At the PBEsol on r2SCAN+rVV10 geometries level, the Ru(0001) surface with a monolayer of hydrogen adsorbed at fcc hollow sites shows a work function of 5.03 eV.
At the r2SCAN+rVV10 level, Au(111) shows a work function of 5.18 eV.
At the r2SCAN+rVV10 on rescaled PBEsol geometries level, the (1 1 -1) facet of tungsten disilicide (C11b structure, unreconstructed, vicinal to (110), third lowest-energy edge termination in PBEsol at midway chemical potentials, whose least coordinated atom is W with 5 neighbours, with 1 fewer Si atom per period than the crystal and its terraces would have) (remark: not checked against measurements) shows a work function of 3.92 eV.
According to r2SCAN+rVV10//rev-vdW-DF2, the (20-21) facet of palladium silicide [P-62m] (outer planes as cut: Pd/Pd2Si/Si/Pd at depths of 0.0/0.1/0.4/0.5 Å) (remark: not checked against measurements) has a work function of 4.77 eV. Experiment gives Pd2Si (P-62m) a work function of 5.1 eV (approximate mid-value of reported values).